DFT results

cyclo[CH2CH2CH2CH2CH2CH2] adsorbed on Rh(100) by r2SCAN+rVV10//rev-vdW-DF2 (remark: the same calculation in rev-vdW-DF2 missed its lab check) -> adsorption energy (negative if bound) -0.93 eV, formation energy (against CH4(g) and H2(g)) 3.42 eV
Ru(EtCp)2 adsorbed on Al-terminated RuAl(100) precovered with 1.9 (EtCp) per nm², surface cell area 1.61 nm² by RPBE//rev-vdW-DF2 (remark: the same calculation in rev-vdW-DF2 missed its lab check on clean surfaces; the layer has a lower arrangement that the search missed) -> adsorption energy (negative if bound) 0.50 eV, change in adsorption energy from the clean surface (positive if weaker) 0.21 eV